DFT results

Compound	Symmetry	System	Theory	Remark	Harmonic average of the effective mass of holes over crystal directions [m_0]
Y2BiSbO7	Imma	+1.8% shear strain between [001] and [010]	DFT-PBE	doubtful	1.856